At the B3LYP-D4/C-PCM with 12 explicit outer waters level, aqueous-phase [AlF4(H2O)2]− (octahedral, singlet) shows an average bond distance r(Al–F) of 1.809 angstrom, an average Al–OH₂ bond length of 1.965 angstrom, a number of solute–outer water hydrogen bonds with the solute as donor of 4 and a H-bond count with outer waters (solute as acceptor) of 6.